DFT results

At the r²SCAN on HSE06 geometries level, S on O's site next to Y on Hf's site in monoclinic HfO2 (space group P21/c) (charge 0, spin 1/2, on the O site with 3 Hf at a mean 2.08 Å, about C1 symmetry, nucleus: Hf with 7 O at 2.06 to 2.27 Å and 1 S at 2.76 Å, 2.76 Å from the atom with the most spin) (remark: this charge is never the stable one) shows a net spin within the atom's Voronoi cell of -0.006 electrons.
At the HSE06 hybrid DFT level, a Ga vacancy with added H near the interface of Si3N4 on the polar faces of Al0.25Ga0.75N (in Al0.25Ga0.75N, 3.2 Å from the metal-polar Al0.25Ga0.75N(0001)/Si3N4 interface (no. 1)) (remark: one site in one model; a broken-symmetry spin state; not checked against measurements) shows an energy required to remove the H atom to a free neutral atom at fixed defect charge +1 of 4.81 eV.
According to HSE06 ΔSCF on r²SCAN+rVV10 geometries, a surface O atom (bonded to 3 In, and to C of the adsorbate; 0.1 Å above the adsorbate-free surface's top heavy atom) beside intact adsorbed acetylacetone (enol) on adsorbate-free In2O3(111) in the bixbyite structure (adsorption density 0.56 nm⁻²) (remark: at best metastable, as a reacted form is lower) has a binding energy E_b of the oxygen 1s level with respect to the vacuum level of the surface without adsorbates (calibrated to one measured line) of 536.03 eV and an E_B(O 1s) − E_B(substrate O 1s) of 1.13 eV.
According to DD-PBE0 on HSE06 geometries, a pair made of a substitutional F impurity at the O site and interstitial F in m-ZrO2 (charge -1, spin 1/2, on the O site with 3 Zr at a mean 2.09 Å, about C1 symmetry, nucleus: O with 4 Zr at 2.13 to 2.30 Å, 2.3 Å from the atom with the most spin) has an isotropic ¹⁷O HFCC of -1.38 MHz, an electron–nuclear dipolar coupling constant T for ¹⁷O (A∥ = A_iso + 2T) of -3.29 MHz, an e²qQ/h for ¹⁷O of -0.94 MHz and a net spin within the atom's Voronoi cell of 0.035 electrons.
At the r2SCAN meta-GGA level, H_i at the Al-terminated core of the 30° Shockley partial in Al1 As1 (space group No. 216) (Burgers vector 1/6⟨112⟩, line along ⟨110⟩, glide plane (111), core structure: glide set, with its core atoms paired along the line, one defect per 16.1 Å of line) (remark: not checked against measurements) shows a charge transition level ε(+1/-1) in the bulk, relative to the VBM of 0.81 eV.
According to r²SCAN+rVV10, ZrCl4 adsorbed on α-cristobalite SiO2(101) with 4.9 OCH3 per nm² (coverage 0.61 × 10¹⁴ cm⁻², molecular state) (remark: not checked against measurements; distant slab atoms move, so it may depend on the cell's size) has a ΔE_ads (negative means binding) of -1.06 eV.
According to r2SCAN meta-GGA, an O atom (bonded to 2 In and 2 Zn; 3.98 Å from the defect) at interstitial H (charge -1; as H on metal; nearest metals Zn at 1.8 Å, Ga at 1.8 Å, Zn at 2.2 Å, Zn at 2.5 Å and Zn at 2.7 Å) in amorphous InGaZnO_x (In/Ga/Zn molar ratio 1/1/4) (remark: not checked against measurements; a learned potential made the glass; usually not the lowest form at this charge; without the cell's charged background, about 0.2 eV higher per unit of positive charge; with the core hole its sign may differ) has an O 1s XPS binding energy shift (initial-state approximation) referenced to the mean of all O sites in the defect-free film of 0.42 eV and a defect-induced initial-state shift in the O 1s binding energy of the same atom of 0.15 eV.
At the HSE06 hybrid DFT level, an O-vacancy defect with 2 added H near the interface of amorphous HfO2 on amorphous SiO2, model 2 (distance from interface 1 into the amorphous HfO2: 0.3 Å) (remark: one site in one model; the passivant doesn't stay bonded at the defect) shows a net magnetic moment (spin only) in charge state +4 of 0.00 Bohr magnetons.